Calculated properties

ZrSiO4 [I41/amd], vacancy of O next to interstitial H, charge +1, atom: Si with 1 H at 1.52 Å and 3 O at 1.61 Å, 1.5 Å from the defect | HSE06 ΔSCF on r²SCAN geometries (remark: such values missed their lab check; the H fills the vacancy; the frozen core may make Si's shifts 10 to 20% too large) | E_B(Si 2p) − E_B(Si 2p, perfect crystal): 0.44 eV
hexagonal ZrPtGa [P-62m, hexagonal] | DFT (PBEsol) (remark: not checked against measurements; the lattice has imaginary phonons at 295 K in one or more functionals) | Fermi surface area (both spin channels included): 11.1 Å⁻² | Fermi velocity averaged over the Fermi surface: 5.47 ×10⁵ m/s | DOS at E_F: 0.223 states/(eV atom)
first transition state (TS1) in the aqueous reaction of F⁻ with Hf(OH)F2-OHf(OH)3 (HfO2 model cluster, Hf-O scission), 3 further explicit waters, etchant at 1 mol/L, a path on which the metal first binds the new group; at this point: Hf-F forms | ωB97M-V/SMD//B3LYP-D4 | Hf(central)–O(leaving) Wiberg index: 0.51 | q_IAO(central Hf): 1.87 e | IAO charge on the leaving O: -0.82 e | Hf-F Wiberg bond order (forming bond): 0.04
α-cristobalite SiO2(101) with 4.9 single silanols per nm², reaction O-SiI3* + H2O → O-SiI2(OH)* + HI (co-reactant's ligand exchange; following O-H* + SiI4 → O-SiI3* + HI; the grafted Si is bonded to one O of the surface), 1.63 nm² cell | r²SCAN+rVV10 | ZPE contribution to E_a (from the adsorbed state): -0.07 eV | ZPE contribution to the barrier height measured from the separated reactants: 0.04 eV | change in zero-point energy upon adsorption, before any reaction: 0.11 eV | ZPE contribution to ΔE_rxn (separated products relative to separated reactants): -0.04 eV
B_1 on Os(0001) | transition-state theory on RPBE with r²SCAN+rVV10's prefactor (remark: the same calculation in r2SCAN+rVV10 missed its lab check on barriers) | rate constant k_hop(25 °C) per path, easiest direction: 1100 s⁻¹ | rate constant k_hop(100 °C) per path, easiest direction: 110000 s⁻¹ | rate constant k_hop(250 °C) per path, easiest direction: 2.1e+07 s⁻¹ | rate constant k_hop(400 °C) per path, easiest direction: 3.9e+08 s⁻¹
Si(100)-(2×1), with one H on each dimer atom, then modified (added HF: 2.5 per nm²), recoil ejection of F from the surface, kick along the outward normal to the F atom, which has 1 F-Si bond to the surface and is outermost, 1.18 nm² cell at 0 K | RPBE on r²SCAN geometries (remark: the same calculation in r2SCAN missed its lab check on differences between elements' cohesive energies) | unrelaxed removal energy of neutral F (all atoms fixed): 6.30 eV
(001)-oriented polar orthorhombic Hf0.5Zr0.5O2 (space group Pca2_1) between short-circuited tantalum-terminated TaN(111) electrodes, 8 cation planes thick, ordered alloy, rock-salt TaN strained to fit the film, abrupt single-domain model, polarization counted from cubic fluorite, with 1/2 O removed and 1/2 F added for each outermost cation at its top interface | TASK on r²SCAN+rVV10 geometries (remark: not checked against measurements; an electrode reconstructed) | polarisation-induced change in mean electron barrier Δφ_n (both interfaces, up state minus down state): -0.26 eV
diamond-cubic Ge [Fd-3m], Bi on Ge's site next to C on Ge's site, at the measured lattice, charge 0, spin 1/2, about C3v symmetry, nucleus: Bi with 1 C at 2.56 Å and 3 Ge at 2.71 to 2.72 Å, part of the defect, 2.56 Å from the atom with the most spin | HSE06 hybrid DFT | net spin within the atom's Voronoi cell: 0.058 electrons | s-projected spin magnetization within the atom's PAW sphere: 0.064 electrons | net p-electron spin within the atom's projector augmented-wave sphere: -0.024 electrons | d-orbital spin population in the atom's PAW sphere: 0.007 electrons